Computed values

1. gaseous RhCp(vtms), name: (cyclopentadienyl)(vinyltrimethylsilane)rhodium: ωB97X-D3(BJ) zero-point energy E$_{ZP}$ 6.567 eV
2. gaseous CrCp(CO)2(NO)⁺, doublet, cation of: dicarbonyl(cyclopentadienyl)(nitrosyl)chromium: ωB97X-D3(BJ) zero-point energy E$_{ZP}$ 3.010 eV
3. gaseous Pt(CO)3(SMe2)⁻, doublet, in loosely held pieces, anion of: tricarbonyl(dimethyl sulfide)platinum: ωB97X-D3(BJ) zero-point energy E$_{ZP}$ 2.714 eV
4. gaseous Ru(vtms)(CO)3, name: tricarbonyl(vinyltrimethylsilane)ruthenium: ωB97X-D3(BJ) zero-point energy E$_{ZP}$ 4.955 eV
5. gaseous Te(tBu)Cl⁻, doublet, anion of: (tert-butyl)chlorotellurium: ωB97X-D3(BJ) zero-point energy E$_{ZP}$ 3.329 eV
6. gaseous Cu(nacnac)(C2H4)⁻, doublet, rearranged, anion of: (N,N'-dimethyl-2,4-pentanediiminato)(ethylene)copper: ωB97X-D3(BJ) (remark: the ion is at best metastable) zero-point energy E$_{ZP}$ 6.598 eV
7. gaseous PtCl2(tmeda)⁻, doublet, in loosely held pieces, anion of: dichloro(tetramethylethylenediamine)platinum: ωB97X-D3(BJ) zero-point energy E$_{ZP}$ 6.165 eV
8. gaseous As(iPr)3⁺, doublet, cation of: triisopropylarsine: ωB97X-D3(BJ) zero-point energy E$_{ZP}$ 7.749 eV
9. gaseous NbF5(py)⁻, doublet, anion of: pentafluoro(pyridine)niobium: ωB97X-D3(BJ) zero-point energy E$_{ZP}$ 2.746 eV
10. gaseous Ni(OH)(hfac), name: (hexafluoroacetylacetonato)(hydroxo)nickel: ωB97X-D3(BJ) zero-point energy E$_{ZP}$ 2.214 eV
11. gaseous V(NtBu)Br3⁺, doublet, cation of: tribromo(tert-butylimido)vanadium: ωB97X-D3(BJ) zero-point energy E$_{ZP}$ 3.518 eV
12. gaseous SiCl3(hfac)⁻, doublet, anion of: trichloro(hexafluoroacetylacetonato)silane: ωB97X-D3(BJ) zero-point energy E$_{ZP}$ 1.969 eV
13. gaseous PtCl2(PMe3)⁻, doublet, anion of: dichloro(trimethylphosphine)platinum: ωB97X-D3(BJ) zero-point energy E$_{ZP}$ 3.193 eV
14. gaseous RuH(hfac)(CO)2⁺, doublet, cation of: dicarbonyl(hexafluoroacetylacetonato)hydridoruthenium: ωB97X-D3(BJ) zero-point energy E$_{ZP}$ 2.536 eV
15. gaseous Ir(iPr-amd)(C2H4)⁻, doublet, anion of: (N,N'-diisopropylacetamidinato)(ethylene)iridium: ωB97X-D3(BJ) zero-point energy E$_{ZP}$ 8.062 eV
16. gaseous WOCl4(thf)⁻, doublet, anion of: tetrachlorooxo(tetrahydrofuran)tungsten: ωB97X-D3(BJ) zero-point energy E$_{ZP}$ 3.491 eV
17. gaseous NiF(iPr-amd), name: (N,N'-diisopropylacetamidinato)fluoronickel: ωB97X-D3(BJ) zero-point energy E$_{ZP}$ 6.738 eV
18. gaseous Sb(OH)(OiPr)2⁻, doublet, anion of: hydroxodiisopropoxoantimony: ωB97X-D3(BJ) zero-point energy E$_{ZP}$ 5.664 eV
19. gaseous TePh2⁻, doublet, anion of: diphenyltellurium: ωB97X-D3(BJ) (remark: the ion is at best metastable) zero-point energy E$_{ZP}$ 4.864 eV
20. gaseous Ti(OMe)4(NHMe2), name: (dimethylamine)tetramethoxotitanium: ωB97X-D3(BJ) zero-point energy E$_{ZP}$ 7.187 eV
21. gaseous Fe(CO)3(NCMe)⁻, doublet, rearranged, anion of: (acetonitrile)tricarbonyliron: ωB97X-D3(BJ) zero-point energy E$_{ZP}$ 1.939 eV
22. gaseous Zr(tBu)(OMe)3⁻, doublet, anion of: (tert-butyl)trimethoxozirconium: ωB97X-D3(BJ) (remark: the ion is at best metastable) zero-point energy E$_{ZP}$ 6.574 eV
23. gaseous Si(OMe)3(dmae)⁺, doublet, cation of: (2-dimethylaminoethoxy)trimethoxysilane: ωB97X-D3(BJ) zero-point energy E$_{ZP}$ 7.493 eV
24. gaseous Fe(CO)3(thf)⁻, doublet, anion of: tricarbonyl(tetrahydrofuran)iron: ωB97X-D3(BJ) zero-point energy E$_{ZP}$ 3.894 eV